With r²SCAN+rVV10, we obtain for a single Cu atom adsorbed on W(100) (remark: the slab's magnetism may be an artefact) a shortest distance to an W atom at the transition state of the lowest-barrier hop of 2.51 angstrom, a hTS of the easiest hop (zero at the clean surface's outermost atom) of 2.14 angstrom, a net Bader charge at the saddle point of the lowest-energy hopping path of -0.27 e and a Hirshfeld spin moment (absolute value) of the diffusing adatom at the top of the lowest hopping barrier of 0.00 μ_B.